## monoclinic ReMo₃SSe₇ [Pm, No. 6]
optB88-vdW results
density of states within about 0.4 eV of the Fermi energy: 0.245 states/eV per atom